Computed values

Formula	Space group	Case	Theory	Remark	ω_max(Γ) [cm-1]
Cd₂SnPbGe₂P₂As₂	P1	-1.6% biaxial strain in the (100) plane	MACE-MPA-0 (machine-learned potential)	without LO-TO splitting	283
Na₃Sr₃AsSb₂	P6̄2m	at 1.5 GPa	r2SCAN	without LO-TO splitting	213
Sr₄ZnTl	P4/mmm	-	r2SCAN	without LO-TO splitting	110
K₂TlPO₄	I4̄2m	-	PBEsol	without LO-TO splitting	951
Cu₄ZrS₄	I4̄2m	-0.8% biaxial strain in the (110) plane	r2SCAN	without LO-TO splitting	436
YNi₂Si₂	I4/mmm	-	PET-OMAD-S (machine-learned potential)	without LO-TO splitting	384
ZrTa2Rh9	P-3m1	-	r2SCAN	without LO-TO splitting	253
NaLi2AgI4	I-42m	-	PBEsol	without LO-TO splitting	287
MgBeGe₂As₄	I4̄	-	PET-OMAD-S (machine-learned potential)	without LO-TO splitting	486
Sr4ZnCdBi4	Cm	+2.4% biaxial strain in the (001) plane	r2SCAN	without LO-TO splitting	151
Y₂PtSi	Amm2	-	PBEsol	without LO-TO splitting	283
Ti₃VC₂N₂	R3̄m	-	PBEsol	without LO-TO splitting	718
LaAl₂Ge₂	P3̄m1	-	SevenNet-0 (machine-learned potential)	without LO-TO splitting	248
MgHgTe₂	P4̄m2	+1% biaxial strain in the (001) plane	vdW-DF-cx	without LO-TO splitting	243
NbOCl₂Br	C2/m	-	r2SCAN+D3(BJ)	without LO-TO splitting	410
TaPt5	C2/m	+3% biaxial strain in the (001) plane	EAM (force field)	without LO-TO splitting	155